First-principles data

Compound  Case  Functional  Remark  Binding energy Eb of the molybdenum 3d5/2 level with respect to the Fermi energy after calibration to one experimental line [eV]  XPS chemical shift of Mo 3d5/2 from the substrate component [eV]
Mo(110), with half a layer of O in threefold hollows (2×1)  surface Mo atom (bonded to 2 O and 10 Mo, and to F of the adsorbate; 1.1 Å below the adsorbate-free surface's top heavy atom) beside reacted SiF4 (split into F3Si (on O) and F (on Mo)), coverage 0.89 per nm²  RPBE ΔSCF on r2SCAN+rVV10 geometries  its lab check passed, but had no case like this; other products may be lower  228.31  0.41